| Crystal | Symmetry | Theory | Result |
|---|---|---|---|
| BiSnSm | Cmcm, No. 63 | r2SCAN+rVV10 | shear modulus of elasticity 37 GPa; Young's modulus E 92 GPa |
| VTi4N4 | I4/m, No. 87 | DFT (r2SCAN) | highest magnetic moment on any atom 1.22 Bohr magnetons; magnetic polarization J 0.17 T; magnitude of the spin polarisation of the Fermi-level density of states 36 %; ferromagnetic stabilization energy relative to the lowest competing magnetic order 31 meV per magnetic atom |